| compound | symmetry | functional | result | experiment |
|---|---|---|---|---|
| Bi2CeLi3S6 | C2/m, no. 12 | r2SCAN | electrons per atom (filled shells, S 3p) 4.8; band centre from the valence band top (filled shells, S 3p) -3.32 eV | - |
| Rb2U3O14Te2 | P-1, no. 2 | r2SCAN | formation energy -2.56 eV/atom | - |
| AlPtNiSc | F-43m, no. 216 | r2SCAN | mean Bader charge (Sc) 1.60 e; mean Bader charge (Ni) -0.73 e; mean Bader charge (Pt) -2.50 e; mean Bader charge (Al) 1.63 e | - |
| MoCeLi2F8 | P-1, no. 2 | r²SCAN+U | quadrupole coupling size (Mo) 2.83 MHz; highest NQR line (Mo) 0.754 MHz | - |
| ZnMgLiF6 | P42nm, no. 102 | HSE06 | sizes of the largest moments within atomic spheres (Zn) 0.30 μB; sizes of the largest moments within atomic spheres (F) 0.20 μB | - |
| Gd2B3C2 | Cmmm | r2SCAN | mean Bader basin volume (Gd) 16.3 Å³; mean Bader basin volume (B) 7.4 Å³; mean Bader basin volume (C) 16.2 Å³ | - |
| In2ZnPt2NiZr3 | Amm2, no. 38 | r2SCAN | mean interband ε2 from 800 to 2500 nm 27 | - |
| FePd3Au | C2/c | r2SCAN | states at the Fermi level per eV per atom of its element (Fe 3d) 0.85; states at the Fermi level per eV per atom of its element (Pd 4d) 0.39; states at the Fermi level per eV per atom of its element (Au 5d) 0.15 | - |
| K3LiNp2S6 | C2/m | r²SCAN+rVV10 | hole mass (along b) 9.9 m_e; hole mass (at 4° from [10−1]) 18 m_e; hole mass (at 9° from [101]) 38 m_e | - |
| HfBa5N4F2 | Amm2, no. 38 | r²SCAN shifted to the HSE06 gap | refractive index at 589 nm (along a) 2.57; refractive index at 589 nm (along b) 2.66; refractive index at 589 nm (along c) 2.41 | - |
| Ag2RuSc3 | P4/mmm, no. 123 | r2SCAN | mean Bader basin volume (Sc) 11.4 Å³; mean Bader basin volume (Ru) 25.1 Å³; mean Bader basin volume (Ag) 26.4 Å³ | - |
| NiTmP | P63/mmc, no. 194 | r2SCAN | bulk modulus 139 GPa | - |
| Cu3Y2Si | Pmm2, no. 25 | r2SCAN | unscreened plasma energy of free electrons 4.83 eV; least unscreened plasma energy over polarisations 4.06 eV; lowest plasmon 13.46 eV; plasmonic quality −ε1/ε2 at 633 nm 0.76; sunlight absorbed by an opaque piece 36 %; daylight through a 10 nm film 40 % | - |
| Au4CuMg2La | R-3m, no. 166 | r2SCAN | mean Bader basin volume (La) 22.6 Å³; mean Bader basin volume (Mg) 6.0 Å³; mean Bader basin volume (Cu) 12.5 Å³; mean Bader basin volume (Au) 27.8 Å³ | - |
| Pb2TlKBr6 | R3, no. 146 | r²SCAN shifted to the HSE06 gap+SOC | refractive index at long wavelengths 2.14; electronic permittivity 4.57; refractive index at 589 nm 2.37; birefringence at long wavelengths 0.047; birefringence at 589 nm 0.073; onset of direct absorption at 1 per μm 2.18 eV | - |
| Ru4CaSi2 | Cmmm, no. 65 | r2SCAN | absorption of a small sphere in water (400 to 700 nm) 6.8 μm²/μm³; absorption of a small sphere in water (700 to 1350 nm) 2.0 μm²/μm³ | - |
| SnPtBaSi2 | I4mm, no. 107 | r2SCAN | plasma frequency 4.76 eV; rms Fermi velocity 7.49 ×10⁵ m/s; resistivity times mean free path 17.0 ×10⁻¹⁶ Ω m²; lowest plasma frequency 3.70 eV; highest plasma frequency 5.21 eV; resistivity times mean free path along best axis 14.5 ×10⁻¹⁶ Ω m² | - |
| ScO2H2Cl | P21/m, no. 11 | r²SCAN+rVV10 | formation energy -2.22 eV/atom | ScO2H2Cl (phase not stated): formation enthalpy = -303 kcal/mol (298 K) |
| silver jarosite (AgFe3S2O14H6) | - | r²SCAN+U | gap slope with pressure -34.4 meV/GPa; computed gap slope with log volume 2.13 eV; computed least direct gap slope with log volume 2.09 eV; log moment slope with log volume 0.04; hydrostatic bulk modulus 61.7 GPa | - |
| Pt15AlSn4 | P4/mmm | r2SCAN | field gradient Vzz (Al) -0.39 ×10²¹ V/m²; field gradient's asymmetry (Al) 0.00; quadrupole coupling size (Al) 1.39 MHz; highest NQR line (Al) 0.417 MHz | - |
| MgCa6Sr | Amm2, no. 38 | r2SCAN | resistivity times mean free path along worst axis 52.7 ×10⁻¹⁶ Ω m²; spin polarisation of current -36 % | - |
| TaHf5Si4 | P4/m, no. 83 | r2SCAN | bulk modulus 162 GPa | - |
| Mg2BaLi2Si2 | R-3m, no. 166 | r2SCAN | elastic constant (C11) 98.0 GPa; elastic constant (C12) 18.0 GPa; elastic constant (C13) 11.5 GPa; elastic constant (C33) 99.7 GPa; elastic constant (C44) 26.6 GPa; elastic constant (C14) 4.1 GPa | - |
| ZnAgPd14 | Amm2, no. 38 | r2SCAN | states at the Fermi level per eV per atom of its element (Pd 4d) 1.08; states at the Fermi level per eV per atom of its element (Ag 4d) 0.092; states at the Fermi level per eV per atom of its element (Zn 3d) 0.005 | - |